Calculated properties

hydroxylated m-HfO2(-111) slab with 2.3 singly coordinated and 2.3 bridge-bonded OH groups per nm² of surface, surface Hf atom (bonded to 6 O, and to N of the adsorbate; 1.8 Å below the adsorbate-free surface's top heavy atom) beside intact adsorbed N2H4, adsorbed at a surface density of 0.76 × 10¹⁴ per cm² | HSE06 ΔSCF on r2SCAN+rVV10 geometries (remark: its lab check passed, but had no case like this; its calibration, in a metal, may not carry over; less sure for a transition metal in a compound) | core-level Hf 4f7/2 binding energy (from the vacuum level of the adsorbate-free surface, calibrated to one measured line) 21.38 eV
bare (110)-oriented molybdenum surface, Hf atom (bonded to 4 Cl, and to 4 Mo of the surface) of intact adsorbed HfCl4, adsorbed at a surface density of 0.89 × 10¹⁴ per cm² | PBEsol ΔSCF on r2SCAN+rVV10 geometries (remark: its lab check passed, but had no case like this; its calibration, in a metal, may not carry over; less sure for a transition metal in a compound) | core-level Hf 4f7/2 binding energy (from the Fermi level, calibrated to one measured line) 15.07 eV
(101) surface of α-cristobalite SiO2 with a single-silanol density of 4.9 nm⁻², Hf atom (in H5HfO3Si; bonded to 3 O, and to 2 O of the surface) of the adsorbed product of the step Hf-O-H* + SiH3(NiPr2) → Hf-O-SiH3* + HNiPr2 (earlier: HfCl4 binds at O-H and loses Cl as HCl, then H2O replaces the grafted group's Cl with OH, releasing HCl (three times)), adsorbed at a surface density of 0.61 × 10¹⁴ per cm² | r2SCAN ΔSCF on r2SCAN+rVV10 geometries (remark: its lab check passed, but had no case like this; its calibration, in a metal, may not carry over; the product may have lower forms; less sure for a transition metal in a compound) | core-level Hf 4f7/2 binding energy (from the vacuum level of the adsorbate-free surface, calibrated to one measured line) 22.77 eV
bare GaAs(110) surface, Hf atom (bonded to 4 Cl, and to 2 As and Ga of the surface) of intact adsorbed HfCl4, adsorbed at a surface density of 0.74 × 10¹⁴ per cm² | r2SCAN ΔSCF on r2SCAN+rVV10 geometries (remark: its lab check passed, but had no case like this; its calibration, in a metal, may not carry over; less sure, as electrons probably drifted into a level that the hole pulls down; less sure for a transition metal in a compound) | core-level Hf 4f7/2 binding energy (from the vacuum level of the adsorbate-free surface, calibrated to one measured line) 22.17 eV
bare (100)-oriented silicon surface with asymmetric dimers in a primitive (2×2) pattern, Hf atom (in Cl3Hf; bonded to 3 Cl, and to 2 Si of the surface) of the adsorbed product of the step HfCl4 → HfCl3* + Cl*, adsorbed at a surface density of 0.85 × 10¹⁴ per cm² | PBEsol ΔSCF on r2SCAN+rVV10 geometries (remark: its lab check passed, but had no case like this; its calibration, in a metal, may not carry over; the product may have lower forms; less sure, as electrons probably drifted into a level that the hole pulls down; less sure for a transition metal in a compound) | core-level Hf 4f7/2 binding energy (from the vacuum level of the adsorbate-free surface, calibrated to one measured line) 21.07 eV
bare (111)-oriented iridium surface, Hf atom (in Cl3Hf; bonded to 3 Cl, and to 3 Ir of the surface) of the adsorbed product of the step HfCl4 → HfCl3* + Cl*, adsorbed at a surface density of 0.98 × 10¹⁴ per cm² | r2SCAN ΔSCF on r2SCAN+rVV10 geometries (remark: its lab check passed, but had no case like this; its calibration, in a metal, may not carry over; the product may have lower forms; less sure for a transition metal in a compound) | core-level Hf 4f7/2 binding energy (from the Fermi level, calibrated to one measured line) 15.61 eV
(0001)-oriented α-Al2O3 with its surface hydroxylated to 15.3 bridging OH per nm², Hf atom (in HfI3; bonded to 3 I, and to 3 O of the surface) of the adsorbed product of the step O-H* + HfI4 → O-HfI3* + HI, adsorbed at a surface density of 0.73 × 10¹⁴ per cm² | HSE06 ΔSCF on r2SCAN+rVV10 geometries (remark: its lab check passed, but had no case like this; its calibration, in a metal, may not carry over; the product may have lower forms; less sure for a transition metal in a compound) | core-level Hf 4f7/2 binding energy (from the vacuum level of the adsorbate-free surface, calibrated to one measured line) 20.88 eV
hydroxylated monoclinic ZrO2(-111), with 4.5 bridging OH per nm², Hf atom (in C12H33HfN4; bonded to 4 N, and to 2 O of the surface) of reacted Hf(NEtMe)4 (turned into C12H33HfN4 (with H from the slab, on O and Zr)), coverage 0.75 per nm² | PBEsol ΔSCF on r2SCAN+rVV10 geometries (remark: its lab check passed, but had no case like this; its calibration, in a metal, may not carry over; other products may be lower; less sure for a transition metal in a compound) | core-level Hf 4f7/2 binding energy (from the vacuum level of the adsorbate-free surface, calibrated to one measured line) 20.35 eV
distorted cubic TaN(100) without adsorbates, Hf atom (bonded to 4 Cl, and to N of the surface) of intact adsorbed HfCl4, adsorbed at a surface density of 0.65 × 10¹⁴ per cm² | RPBE ΔSCF on r2SCAN+rVV10 geometries (remark: its lab check passed, but had no case like this; the thin slab distorts; the surface is metastable, as it has a lower form; the slab is probably too thin, so it may be 0.4 eV off; its calibration, in a metal, may not carry over; less sure for a transition metal in a compound) | core-level Hf 4f7/2 binding energy (from the Fermi level, calibrated to one measured line) 15.52 eV
β-Si3N4(0001) with 6.0 NH2 and 6.0 NH per nm², Hf atom (in H7HfIN3Si; bonded to 3 N, and to 4 N of the surface) of the adsorbed product of the step Hf-N-H* + SiH2I2 → Hf-N-SiH2I* + HI (earlier: HfCl4 binds at N-H and loses Cl as HCl, then NH3 replaces the grafted group's Cl with NH2, releasing HCl (three times)), coverage 0.67 per nm² | r2SCAN ΔSCF on r2SCAN+rVV10 geometries (remark: its lab check passed, but had no case like this; its calibration, in a metal, may not carry over; the product may have lower forms; less sure for a transition metal in a compound) | core-level Hf 4f7/2 binding energy (from the vacuum level of the adsorbate-free surface, calibrated to one measured line) 19.36 eV
bare (111)-oriented aluminum surface, Hf atom (bonded to 4 Cl, and to 3 Al of the surface) of intact adsorbed HfCl4, adsorbed at a surface density of 0.91 × 10¹⁴ per cm² | RPBE ΔSCF on r2SCAN+rVV10 geometries (remark: its lab check passed, but had no case like this; its calibration, in a metal, may not carry over; less sure for a transition metal in a compound) | core-level Hf 4f7/2 binding energy (from the Fermi level, calibrated to one measured line) 15.77 eV
clean Si-Co-Si trilayer-terminated CoSi2(111), Hf atom (in Cl3Hf; bonded to 3 Cl, and to 4 Si and 3 Co of the surface) of reacted HfCl4 (split into Cl3Hf (on Co and Si) and Cl (on Co and Si)), adsorbed at a surface density of 0.91 × 10¹⁴ per cm² | PBEsol ΔSCF on r2SCAN+rVV10 geometries (remark: its lab check passed, but had no case like this; its calibration, in a metal, may not carry over; other products may be lower; less sure for a transition metal in a compound) | core-level Hf 4f7/2 binding energy (from the Fermi level, calibrated to one measured line) 15.46 eV
bare (110)-oriented tungsten surface, Hf atom (bonded to 4 I, and to 4 W of the surface) of intact adsorbed HfI4, adsorbed at a surface density of 0.88 × 10¹⁴ per cm² | RPBE ΔSCF on r2SCAN+rVV10 geometries (remark: its lab check passed, but had no case like this; partly dissociated, with a bond stretched by over 18%; its calibration, in a metal, may not carry over; less sure for a transition metal in a compound) | core-level Hf 4f7/2 binding energy (from the Fermi level, calibrated to one measured line) 14.94 eV
gaseous (cyclopentadienyl)tris(dimethylamido)hafnium (HfCp(NMe2)3), Hf atom (bonded to 3 N and 5 C), isolated-molecule calculation | r2SCAN ΔSCF on r2SCAN+rVV10 geometries (remark: its lab check passed, but lacked some of these elements; its calibration, in a metal, may not carry over; less sure for a transition metal in a compound) | core-level Hf 4f7/2 binding energy (from the vacuum level, calibrated to one measured line) 20.45 eV
bare Ge(100), with buckled dimers (p(2×2)), Hf atom (in Cl3Hf; bonded to 3 Cl, and to 2 Ge of the surface) of the adsorbed product of the step HfCl4 → HfCl3* + Cl*, coverage 0.78 per nm² | r2SCAN ΔSCF on r2SCAN+rVV10 geometries (remark: its lab check passed, but had no case like this; its calibration, in a metal, may not carry over; the product may have lower forms; less sure, as electrons probably drifted into a level that the hole pulls down; less sure for a transition metal in a compound) | core-level Hf 4f7/2 binding energy (from the vacuum level of the adsorbate-free surface, calibrated to one measured line) 21.41 eV
gaseous tetraethoxohafnium (Hf(OEt)4), Hf atom (bonded to 4 O), isolated-molecule calculation | RPBE ΔSCF on r2SCAN+rVV10 geometries (remark: its lab check passed, but lacked some of these elements; its calibration, in a metal, may not carry over; less sure for a transition metal in a compound) | core-level Hf 4f7/2 binding energy (from the vacuum level, calibrated to one measured line) 21.07 eV
amorphous InGaZnO4 with 6.9 OH groups/nm², Hf atom (bonded to 4 Cl, and to 2 O of the surface) of intact adsorbed HfCl4, adsorbed at a surface density of 0.86 × 10¹⁴ per cm² | HSE06 ΔSCF on r2SCAN+rVV10 geometries (remark: its lab check passed, but had no case like this; one small patch, and a learned potential made the glass; the surface is metastable, as it has a lower form; its calibration, in a metal, may not carry over; a bond of the surface opens; less sure for a transition metal in a compound) | core-level Hf 4f7/2 binding energy (from the vacuum level of the adsorbate-free surface, calibrated to one measured line) 21.30 eV
amorphous Ta2O5 with 4.7 OH groups/nm², Hf atom (in Cl2HHfO; bonded to O and 2 Cl, and to 3 O of the surface) of the adsorbed product of the step O-HfCl3* + H2O → O-HfCl2(OH)* + HCl (earlier: HfCl4 binds at O-H and loses Cl as HCl), adsorbed at a surface density of 0.79 × 10¹⁴ per cm² | r2SCAN ΔSCF on r2SCAN+rVV10 geometries (remark: its lab check passed, but had no case like this; one small patch, and a learned potential made the glass; the surface is metastable, as it has a lower form; its calibration, in a metal, may not carry over; the product may have lower forms; less sure for a transition metal in a compound) | core-level Hf 4f7/2 binding energy (from the vacuum level of the adsorbate-free surface, calibrated to one measured line) 21.70 eV
bare (0001)-oriented ruthenium surface, Hf atom (bonded to 3 N and 5 C) of intact adsorbed HfCp(NMe2)3, adsorbed at a surface density of 0.99 × 10¹⁴ per cm² | RPBE ΔSCF on r2SCAN+rVV10 geometries (remark: its lab check passed, but had no case like this; its calibration, in a metal, may not carry over; less sure for a transition metal in a compound) | core-level Hf 4f7/2 binding energy (from the Fermi level, calibrated to one measured line) 15.71 eV
bare, unpassivated (001) surface of the C54 polymorph of TiSi2, Hf atom (bonded to 4 Cl, and to 2 Si and 2 Ti of the surface) of intact adsorbed HfCl4, adsorbed at a surface density of 0.64 × 10¹⁴ per cm² | PBEsol ΔSCF on r2SCAN+rVV10 geometries (remark: its lab check passed, but had no case like this; the thin slab distorts; the surface is metastable, as it has a lower form; partly dissociated, with a bond stretched by over 18%; its calibration, in a metal, may not carry over; less sure for a transition metal in a compound) | core-level Hf 4f7/2 binding energy (from the Fermi level, calibrated to one measured line) 15.10 eV